Cs2GeP2 (Ibam) by HLE17 → theoretical band gap 1.69 eV
BeZn2S3 (Imm2) by HISS+SOC → theoretical band gap 4.55 eV
In3Al2As3Sb2 (R3m) by PBEsol+D3(BJ) → theoretical band gap 0.00 eV
BeZnSeTe (R3m), +4.5% uniaxial strain along [1-100] by HSE06 → theoretical band gap 2.12 eV
Nb3SeTe8 (C2/m), +2.25% shear strain between [100] and [010] by r²SCAN → theoretical band gap 0.00 eV
Mg2CdSc6In3 (C2/m), +1.2% biaxial strain in the (100) plane by r²SCAN → theoretical band gap 0.00 eV
CuGaO2 (I-42d) by HISS (remark: doubtful) → theoretical band gap 1.36 eV; vs observed: CuGaO2 (phase not stated): optical gap 3.6 eV (direct absorption edge, at F and L points)
Sc2AsTe (P6_3/mmc), -3% biaxial strain in the (0001) plane, other dimensions held by PBEsol → theoretical band gap 0.00 eV
Mg4BiSbN6 (Cm) by HSE06 → theoretical band gap 2.03 eV
ScZrV2P2 (I4mm) by HSE06 → theoretical band gap 0.00 eV
Cd6Zn2SSe7 (P3m1), +4.5% biaxial strain in the (0001) plane, other dimensions held by HSE06 → theoretical band gap 1.46 eV
SbSeCl (C2/m) by HISS+SOC → theoretical band gap 1.69 eV